Calculated properties

scalar-relativistic r2SCAN predicts that an isolated Al⁰–Ar⁰ atom pair (lowest electronic state found, spin-unrestricted) has an expectation value of S² (1.5 Å apart) of 0.77, an expectation value of S² (1.6 Å apart) of 0.77, an expectation value of S² (1.8 Å apart) of 0.77, an expectation value of S² (2 Å apart) of 0.77, an expectation value of S² (2.2 Å apart) of 0.77 and an expectation value of S² (2.4 Å apart) of 0.77. scalar-relativistic r2SCAN gives an isolated K⁰–Pd⁰ atom pair (lowest electronic state found, spin-unrestricted) an expectation value of S² (1.2 Å apart) of 0.75, an expectation value of S² (1.3 Å apart) of 0.75, an expectation value of S² (1.4 Å apart) of 0.75, an expectation value of S² (1.5 Å apart) of 0.75, an expectation value of S² (1.6 Å apart) of 0.75 and an expectation value of S² (1.8 Å apart) of 0.75. scalar-relativistic r2SCAN predicts that an isolated pair of neutral Kr and In atoms (lowest electronic state found, spin-unrestricted) has an expectation value of S² (1.3 Å apart) of 0.76, an expectation value of S² (1.4 Å apart) of 0.76, an expectation value of S² (1.5 Å apart) of 0.76, an expectation value of S² (1.6 Å apart) of 0.76, an expectation value of S² (1.8 Å apart) of 0.76 and an expectation value of S² (2 Å apart) of 0.76. scalar-relativistic r2SCAN gives an isolated pair of neutral He and Na atoms (lowest electronic state found, spin-unrestricted) an expectation value of S² (0.05 Å apart) of 0.77, an expectation value of S² (0.07 Å apart) of 0.77, an expectation value of S² (0.1 Å apart) of 0.76, an expectation value of S² (0.125 Å apart) of 0.76, an expectation value of S² (0.15 Å apart) of 0.76 and an expectation value of S² (0.2 Å apart) of 0.76. scalar-relativistic r2SCAN gives an isolated Mn⁰–Rb⁰ atom pair (lowest electronic state found, spin-unrestricted) an expectation value of S² (2 Å apart) of 6.20, an expectation value of S² (2.2 Å apart) of 6.28, an expectation value of S² (2.4 Å apart) of 6.37, an expectation value of S² (2.6 Å apart) of 6.47, an expectation value of S² (2.8 Å apart) of 6.55 and an expectation value of S² (3 Å apart) of 6.62. scalar-relativistic r2SCAN predicts that an isolated pair of neutral W and Bi atoms (lowest electronic state found, spin-unrestricted) has an expectation value of S² (0.45 Å apart) of 1.76, an expectation value of S² (0.5 Å apart) of 0.75, an expectation value of S² (0.6 Å apart) of 0.75, an expectation value of S² (0.7 Å apart) of 0.75, an expectation value of S² (0.8 Å apart) of 0.75 and an expectation value of S² (0.9 Å apart) of 0.75. scalar-relativistic r2SCAN gives an isolated Fe⁰–Rb⁰ atom pair (lowest electronic state found, spin-unrestricted) an expectation value of S² (0.25 Å apart) of 0.76, an expectation value of S² (0.3 Å apart) of 0.76, an expectation value of S² (0.35 Å apart) of 0.75, an expectation value of S² (0.4 Å apart) of 8.75, an expectation value of S² (0.45 Å apart) of 8.75 and an expectation value of S² (0.5 Å apart) of 0.76. scalar-relativistic r2SCAN gives an isolated pair of neutral Fe and Sr atoms (lowest electronic state found, spin-unrestricted) an expectation value of S² (2 Å apart) of 2.26, an expectation value of S² (2.2 Å apart) of 2.53 and an expectation value of S² (2.4 Å apart) of 6.20.